Simulation summary

Within r²SCAN+D3(BJ), HBiSe2O6 in No. 36 (remark: without LO-TO splitting) is found to have a highest Γ-point phonon frequency of 3715 cm-1.

Within GGA-PBEsol, CuZn3Ga in No. 63 (remark: without LO-TO splitting) is found to have a highest Γ-point phonon frequency of 223 cm-1.